DFT results

| Compound | System | Method | Remark | Transition-state interatomic distance of the H–Si bond made in the reaction [Å] | d(Ge–H) at the TS (bond cleaved) [Å] | Lower limit of the transition-state imaginary frequency [cm⁻¹] |
|---|---|---|---|---|---|---|
| otherwise clean Si(001)-2×1 | reaction GeH3* → GeH2* + H* (decomposition of an adsorbed fragment; the group's H moves to a surface Si atom that is three or more bonds from its site) at the two atoms of one dimer (Si-GeH3 and Ge-H), 2.36 nm² cell | r²SCAN+rVV10 | a bare dimer is flat rather than buckled in some state; a structure isn't fully relaxed | 1.70 | 1.94 | 826 |